## ordered In₀.₂₅Ga₀.₇₅N (#215), vacancy on the In sublattice (V_In)
r2SCAN with HSE06 band edges results
unpaired electrons (charge +3): 0.00
unpaired electrons (charge +1): 0.00
unpaired electrons (charge 0): 3
unpaired electrons (charge -1): 2
unpaired electrons (charge -2): 1

## Al₂₀V₂Sc (#227), (111)-oriented surface, outermost layer Sc, subsurface 3 Al
r²SCAN results
work function: 3.91 eV